{"formula": "MgCdGe2As4", "sg": "I-4", "case": "C-on-As substitution, in the growth that favours it most", "xc": "r2SCAN+rVV10 with HSE06 band edges", "formation energy with Fermi level at valence band top (charge 0) [eV]": 3.02, "formation energy with Fermi level at valence band top (charge -1) [eV]": 3.04}
{"formula": "BiRhSe", "sg": "P2_13", "case": "Br-on-Se substitution, in the growth that favours it most", "xc": "r2SCAN with HSE06 band edges", "remark": "further charges may be stable", "formation energy with Fermi level at valence band top (charge +1) [eV]": 0.25, "formation energy with Fermi level at valence band top (charge 0) [eV]": 0.93}
{"formula": "Y3CuSiS7", "sg": "P6_3", "case": "Cu vacancy, in the growth that favours it most", "xc": "r2SCAN with HSE06 band edges", "remark": "further charges may be stable", "formation energy with Fermi level at valence band top (charge +1) [eV]": 0.76, "formation energy with Fermi level at valence band top (charge -1) [eV]": 1.25}
{"formula": "LaHPo", "sg": "P-6m2", "case": "La vacancy, in the growth that favours it most", "xc": "r2SCAN with HSE06 band edges", "formation energy with Fermi level at valence band top (charge +3) [eV]": 4.43, "formation energy with Fermi level at valence band top (charge +2) [eV]": 3.78, "formation energy with Fermi level at valence band top (charge +1) [eV]": 3.99, "formation energy with Fermi level at valence band top (charge 0) [eV]": 4.63, "formation energy with Fermi level at valence band top (charge -1) [eV]": 4.94, "formation energy with Fermi level at valence band top (charge -2) [eV]": 7.48}
{"formula": "4H-gallium monoselenide", "case": "I-on-Se substitution, site 2a at 0 0 0.36, in the growth that favours it most", "xc": "r2SCAN+rVV10 with HSE06 band edges", "formation energy with Fermi level at valence band top (charge +1) [eV]": 0.50, "formation energy with Fermi level at valence band top (charge 0) [eV]": 1.78, "formation energy with Fermi level at valence band top (charge -1) [eV]": 3.07}
{"formula": "C2H4K2N2O5", "sg": "P2_1/c", "case": "O vacancy, site 4e at 0.27 0.54 0.21, in equilibrium with the phases into which the crystal would decompose", "xc": "r2SCAN+rVV10 with HSE06 band edges", "remark": "Its formation energy is below zero at every Fermi level, so either the crystal takes up this defect in bulk, or a competing phase that would limit it isn't listed", "formation energy with Fermi level at valence band top (charge +1) [eV]": -0.93, "formation energy with Fermi level at valence band top (charge 0) [eV]": -1.17}
{"formula": "chalcopyrite InGaP2", "sg": "I-42d", "case": "Sn-on-In substitution, in the growth that favours it most", "xc": "r2SCAN with HSE06 band edges", "remark": "further charges may be stable", "formation energy with Fermi level at valence band top (charge +1) [eV]": -0.78, "formation energy with Fermi level at valence band top (charge -1) [eV]": 3.17}
{"formula": "Ag2HgGeS4", "sg": "I-42m", "case": "Li-on-Hg substitution, in the growth that favours it most", "xc": "r2SCAN with HSE06 band edges", "formation energy with Fermi level at valence band top (charge +1) [eV]": 1.01, "formation energy with Fermi level at valence band top (charge 0) [eV]": 0.86, "formation energy with Fermi level at valence band top (charge -1) [eV]": 0.91}
{"formula": "Ge2ON2", "sg": "Cmc2_1", "case": "O vacancy, in equilibrium with the phases into which the crystal would decompose", "xc": "r2SCAN with HSE06 band edges", "formation energy with Fermi level at valence band top (charge +2) [eV]": -1.48, "formation energy with Fermi level at valence band top (charge +1) [eV]": -0.06, "formation energy with Fermi level at valence band top (charge 0) [eV]": 0.69, "formation energy with Fermi level at valence band top (charge -1) [eV]": 4.95, "formation energy with Fermi level at valence band top (charge -2) [eV]": 9.66}
{"formula": "RbTmP4O12", "sg": "P2_1/c", "case": "Mg-on-Tm substitution, in the growth that favours it most", "xc": "r2SCAN with HSE06 band edges", "remark": "further charges may be stable", "formation energy with Fermi level at valence band top (charge +1) [eV]": 2.66, "formation energy with Fermi level at valence band top (charge 0) [eV]": 1.94, "formation energy with Fermi level at valence band top (charge -1) [eV]": 4.00}
{"formula": "TiGeO4", "sg": "Cmmm", "case": "O vacancy, site 4h at 0.2 0 0.5, in the growth that favours it most", "xc": "r2SCAN with HSE06 band edges", "remark": "further charges may be stable", "formation energy with Fermi level at valence band top (charge +2) [eV]": -3.17, "formation energy with Fermi level at valence band top (charge +1) [eV]": -0.47, "formation energy with Fermi level at valence band top (charge 0) [eV]": 2.32}
{"formula": "AgZnPS4", "sg": "Pna2_1", "case": "Li-on-Zn substitution, in the growth that favours it most", "xc": "r2SCAN with HSE06 band edges", "remark": "further charges may be stable", "formation energy with Fermi level at valence band top (charge -1) [eV]": 1.36}
{"formula": "KLiYF5 (potassium lithium yttrium fluoride)", "sg": "P2_1/c", "case": "Zr-on-Y substitution, in the growth that favours it most", "xc": "r2SCAN with HSE06 band edges", "formation energy with Fermi level at valence band top (charge +1) [eV]": -6.38, "formation energy with Fermi level at valence band top (charge 0) [eV]": 0.86, "formation energy with Fermi level at valence band top (charge -1) [eV]": 10.23}
{"formula": "Cd4TeSe3", "sg": "R3m", "case": "In-on-Cd substitution, site 3a at 0 0 0, in the growth that favours it most", "xc": "r2SCAN+rVV10 with HSE06 band edges", "formation energy with Fermi level at valence band top (charge +1) [eV]": -0.77, "formation energy with Fermi level at valence band top (charge 0) [eV]": 0.13}
{"formula": "Rb4Mg3H10", "sg": "Cmce", "case": "H vacancy, site 8f at 0 0.24 0.36, in equilibrium with the phases into which the crystal would decompose", "xc": "r2SCAN with HSE06 band edges", "formation energy with Fermi level at valence band top (charge +1) [eV]": -2.02, "formation energy with Fermi level at valence band top (charge 0) [eV]": 0.69, "formation energy with Fermi level at valence band top (charge -1) [eV]": 4.60}
{"formula": "K3Na2SnP3", "sg": "Cmce", "case": "Ni-on-Sn substitution, in the growth that favours it most", "xc": "r2SCAN+rVV10 with HSE06 band edges", "formation energy with Fermi level at valence band top (charge -3) [eV]": 7.04}
{"formula": "TbPO4 (terbium(III) phosphate)", "sg": "I4_1/amd", "case": "Cl-on-O substitution, in the growth that favours it most", "xc": "r2SCAN with HSE06 band edges", "formation energy with Fermi level at valence band top (charge +1) [eV]": -0.97, "formation energy with Fermi level at valence band top (charge 0) [eV]": 3.90, "formation energy with Fermi level at valence band top (charge -1) [eV]": 8.03}
{"formula": "CsNa8B21O36", "sg": "I-4", "case": "Cs vacancy, in the growth that favours it most", "xc": "r2SCAN with HSE06 band edges", "remark": "further charges may be stable", "formation energy with Fermi level at valence band top (charge 0) [eV]": 1.72, "formation energy with Fermi level at valence band top (charge -1) [eV]": 3.84}
{"formula": "Ca3Ge2As4", "sg": "P2_1/c", "case": "Te-on-As substitution, site 4e at 0.0 0.56 0.75, in the growth that favours it most", "xc": "r2SCAN with HSE06 band edges", "formation energy with Fermi level at valence band top (charge +1) [eV]": 0.31}
{"formula": "Zn2GaPN4", "sg": "I-4", "case": "antisite Ga on the Zn sublattice, site 2a at 0 0 0, in equilibrium with the phases into which the crystal would decompose", "xc": "r2SCAN with HSE06 band edges", "formation energy with Fermi level at valence band top (charge +1) [eV]": -1.94, "formation energy with Fermi level at valence band top (charge 0) [eV]": 1.90}
{"formula": "MgCd4Te5", "sg": "I-4m2", "case": "antisite Cd on the Mg sublattice, in the growth that favours it most", "xc": "r2SCAN+rVV10 with HSE06 band edges", "formation energy with Fermi level at valence band top (charge 0) [eV]": 0.00}
{"formula": "CdZnTe2", "sg": "I-42d", "case": "antisite Zn on the Cd sublattice, in the growth that favours it most", "xc": "r2SCAN+rVV10 with HSE06 band edges", "formation energy with Fermi level at valence band top (charge 0) [eV]": 0.06}
{"formula": "antiperovskite Ca3BiN", "case": "antisite Bi on the N sublattice, in the growth that favours it most", "xc": "r2SCAN with HSE06 band edges", "formation energy with Fermi level at valence band top (charge +2) [eV]": 4.53, "formation energy with Fermi level at valence band top (charge +1) [eV]": 4.10, "formation energy with Fermi level at valence band top (charge 0) [eV]": 4.14}
{"formula": "double perovskite Ba2MgMoO6", "case": "O vacancy, in the growth that favours it most", "xc": "r2SCAN with HSE06 band edges", "remark": "further charges may be stable", "formation energy with Fermi level at valence band top (charge +2) [eV]": -4.91, "formation energy with Fermi level at valence band top (charge +1) [eV]": -2.43}